Calculated properties

Ga3AlP4 (Amm2), -2% biaxial strain in the (001) plane
functional: DFT-PBE
longest Al–X distance (X = first-shell neighbor): 2.364 Å
ε_⊥ (normal to the (001) plane): 1.742 %

HfZr2Ni3Al3 (Amm2), +0.75% biaxial strain in the (001) plane
functional: DFT-PBEsol
longest Al–X distance (X = first-shell neighbor): 3.001 Å
ε_⊥ (normal to the (001) plane): -0.651 %

Zn2InAl3O8 (Cm), -1.5% biaxial strain in the (100) plane
functional: DFT-PBE
longest Al–X distance (X = first-shell neighbor): 2.026 Å
ε_⊥ (normal to the (100) plane): 1.082 %

Y2Zr3Al3 (Amm2), +1% biaxial strain in the (010) plane
functional: DFT-PBE
longest Al–X distance (X = first-shell neighbor): 3.405 Å
ε_⊥ (normal to the (010) plane): -1.282 %

GaAlO3 (Cm), +0.75% biaxial strain in the (001) plane
functional: DFT-PBEsol
longest Al–X distance (X = first-shell neighbor): 2.015 Å
ε_⊥ (normal to the (001) plane): -0.431 %

Ga5AlN6 (Cm), -2.4% biaxial strain in the (001) plane
functional: DFT-PBE
longest Al–X distance (X = first-shell neighbor): 1.909 Å
ε_⊥ (normal to the (001) plane): 1.107 %

Ta3Al5 (Pmmm), +2.4% biaxial strain in the (010) plane
functional: DFT-r2SCAN
longest Al–X distance (X = first-shell neighbor): 3.006 Å
ε_⊥ (normal to the (010) plane): -2.318 %

ScInAl2N4 (P2/m), +1% biaxial strain in the (001) plane
functional: DFT-PBE
longest Al–X distance (X = first-shell neighbor): 2.143 Å
ε_⊥ (normal to the (001) plane): -0.352 %

In2Ga2AlSb5 (Imm2), +1.5% biaxial strain in the (001) plane
functional: DFT-PBE
longest Al–X distance (X = first-shell neighbor): 2.726 Å
ε_⊥ (normal to the (001) plane): -1.478 %

BaIn2Al2 (Imm2), +3.6% biaxial strain in the (001) plane
functional: DFT-PBEsol
longest Al–X distance (X = first-shell neighbor): 2.896 Å
ε_⊥ (normal to the (001) plane): -3.259 %

InGaAlN3 (Cmc2_1), at 2.5 GPa
functional: DFT-PBEsol
longest Al–X distance (X = first-shell neighbor): 1.908 Å
dilatation ΔV/V: -1.397 %

Ga2AlP3 (C222), +3% biaxial strain in the (010) plane
functional: DFT-PBE
longest Al–X distance (X = first-shell neighbor): 2.406 Å
ε_⊥ (normal to the (010) plane): -2.692 %

CoRh2CuAl8 (Cmmm), -1% biaxial strain in the (100) plane
functional: DFT-PBE
longest Al–X distance (X = first-shell neighbor): 2.999 Å
ε_⊥ (normal to the (100) plane): 0.512 %

Al4N3F3 (C2), +2% biaxial strain in the (001) plane
functional: DFT-PBE
longest Al–X distance (X = first-shell neighbor): 2.233 Å
ε_⊥ (normal to the (001) plane): -1.019 %

In3Al2P3As2 (Cm), +1.5% biaxial strain in the (001) plane
functional: DFT-PBEsol
longest Al–X distance (X = first-shell neighbor): 2.474 Å
ε_⊥ (normal to the (001) plane): -1.340 %

CuCo2AlO4 (C2/m), +1.5% biaxial strain in the (001) plane
functional: DFT-PBEsol
longest Al–X distance (X = first-shell neighbor): 1.884 Å
ε_⊥ (normal to the (001) plane): -1.473 %